Calculated properties

Calculations on MnTe₂O₅ (space group P4₂/nbc) with harmonic phonons (r²SCAN+U, with PBEsol+U's Born charges) yield a square root of the one-axis MSD of oxygen atoms at 298 K calculated with r²SCAN+U of 0.112 angstrom and an average phonon frequency of O (r2SCAN+U) of 416 cm-1.